Simulation summary

compound & symmetry & case & theory & remark & result \\
\hline
gas-phase dissociative ionization e⁻ + TaF5(OMe2) → TaF4(OMe2) + F⁺ + 2 e⁻ & - & - & B2GP-PLYP-D3(BJ)//ωB97X-D3(BJ) & not checked against measurements & thermochemical threshold energy at 0 K 23.73 eV \\
V_O–F complex near the a-Al$_2$O$_3$/a-SiO$_2$ interface & - & 0.6 Å into the amorphous Al2O3 from interface 1 & hybrid DFT (HSE06) & one site in one model & net spin moment (charge state +1) 0.00 μB; length of the F atom's shortest bond, to Si (charge state +1) 1.626 Å; intrinsic atomic orbital (IAO) charge of the F atom (charge state +1) -0.46 e \\
free pair of neutral beryllium and thallium atoms & - & lowest electronic state found & scalar-relativistic r²SCAN & - & energy of the next electron configuration found above the lowest (0.8 Å apart) 0.87 eV; energy of the next electron configuration found above the lowest (0.9 Å apart) 0.93 eV; energy of the next electron configuration found above the lowest (1.4 Å apart) 0.96 eV; energy of the next electron configuration found above the lowest (1.5 Å apart) 0.78 eV; energy of the next electron configuration found above the lowest (1.6 Å apart) 0.57 eV; energy of the next electron configuration found above the lowest (1.8 Å apart) 0.12 eV \\
HfSiO$_4$ (amorphous) & - & reaction Si-O + H2 → Si-H + H-O of one molecule with one Si-O bond, at one 1.6 Å bond picked for a low product, with the attacked Si bonded to 4 O, and the leaving O to 2 Si at an angle of 130° to the bond & r²SCAN+rVV10 & this method missed its lab check on reaction energies; a learned potential made the glass; the search is unsure in glasses with a metal; the attacked bond doesn't fully break & reaction energy (from the free gas and the empty glass, negative if favourable) 0.20 eV \\
gaseous (2,4-dimethylpentadienyl)(ethylcyclopentadienyl)ruthenium (Ru(EtCp)(dmpd)) & - & C atom (bonded to 2 H and 2 C), isolated molecule & PBEsol ΔSCF on r²SCAN+rVV10 geometries & its lab check passed, but lacked some of these elements & core-level C 1s binding energy (from the vacuum level, calibrated to one measured line) 290.55 eV; core-level C 1s binding-energy shift (relative to C bonded to 4 H in gaseous CH4) -0.29 eV \\
gas-phase dissociative ionization e⁻ + NiCp2 → NiCp + Cp⁺ + 2 e⁻ & - & - & PBE0-D3(BJ)//ωB97X-D3(BJ) & not checked against measurements & thermochemical threshold energy at 0 K 11.73 eV \\
an O vacancy in amorphous Ga-Zn oxide (Ga:Zn = 2:1) & - & 168-atom sample no. 2 & hybrid DFT (HSE06) & a learned potential made the glass; not checked against measurements & long-range migration barrier from the deepest site (charge +2) 1.69 eV \\
isolated slab with 5 metal-atom layers built from bulk ferroelectric Pca21 Hf$_{0.5}$Zr$_{0.5}$O$_2$ in the (111) orientation & - & polar axis c, Hf and Zr in alternate planes, at +1.5% biaxial strain, with 1 × (OH⁻ added on the positive face and H⁺ added on the negative face) per 47 Å² cell & r²SCAN+rVV10 & not checked against measurements & effective coordination number in cation layer 1 (counted from the polarization's positive face) 5.7; effective coordination number in cation layer 2 (counted from the polarization's positive face) 6.6; effective coordination number in cation layer 3 (counted from the polarization's positive face) 6.7; effective coordination number in cation layer 4 (counted from the polarization's positive face) 6.7; effective coordination number in cation layer 5 (counted from the polarization's positive face) 5.8 \\
4H-SiC & - & interstitial Ag atom, net spin 0 μB at charge +1 and 1 μB at charge 0 & HISS & one charge is never the lowest (negative U); such values missed their lab check & relaxation energy (charge +1, from the geometry of charge 0) 1.05 eV \\
free pair of neutral calcium and tantalum atoms & - & lowest electronic state found, relative to the separate atoms & scalar-relativistic PBE0 & not checked against measurements & interaction energy (0.7 Å apart) 611.8 eV; interaction energy (0.8 Å apart) 366.0 eV; interaction energy (0.9 Å apart) 224.1 eV \\
free pair of neutral sodium and phosphorus atoms & - & lowest electronic state found, the interaction energy over the bare nuclei's repulsion & scalar-relativistic r²SCAN & not checked against measurements & screening function (2.4 Å apart) -0.00121 \\
palladium silicide PdSi & No. 62 & carbon displaced off-center from the silicon lattice site & DFT (r2SCAN) & - & relaxation volume (192-site supercell) -2.6 Å³; distance from the defect atom to the nearest Si atom 1.90 Å; displacement of the C defect atom from the center of its site 0.80 Å; Bader charge of the C defect atom -1.68 e \\
8-formula-unit anatase TiO$_2$ cell containing 2 Nd_Ti and 1 oxygen vacancy (V_O) & - & lowest arrangement found, stress-free, space group P1, the ideal anatase cell's axes a ≤ b & DFT (PBEsol) & the same calculation in r2SCAN+rVV10 missed its lab check; the anatase cell is probably only metastable; the anatase cell is partly reconstructed & soft-mode frequency along a 214 cm-1; soft-mode frequency along b 188 cm-1; soft-mode frequency along c 578 cm-1; soft-mode share of the ionic permittivity along a 0.13; soft-mode share of the ionic permittivity along b 0.15; soft-mode share of the ionic permittivity along c 0.12 \\
gaseous AsH2(OSiMe3) & - & name: (trimethylsiloxy)arsine & B2GP-PLYP-D3(BJ)//ωB97X-D3(BJ) & not checked against measurements & vertical ionization energy 9.72 eV; adiabatic ionization energy 8.73 eV; adiabatic electron affinity -0.01 eV; anion vertical detachment energy 1.85 eV \\
a-InGaZnO$_4$ & - & Zn atom (bonded to 4 O; 3.50 Å from the defect) at an O vacancy (charge +2; the missing O was bonded to 3 In and 1 Zn; nearest metals In at 2.1 Å, Zn at 2.2 Å, In at 2.4 Å, In at 2.9 Å and Ga at 3.0 Å) & DFT (r2SCAN) & such values missed their lab check; a learned potential made the glass & quadrupole coupling C_Q of ⁶⁷Zn 12.0 MHz; field-gradient asymmetry η 0.77 \\
cyclo[C(C)CHCHCHCHCH]* on Mo(110) & - & - & RPBE//rev-vdW-DF2 & the same calculation in rev-vdW-DF2 missed its lab check & formation energy (against CH4(g) and H2(g)) 7.80 eV \\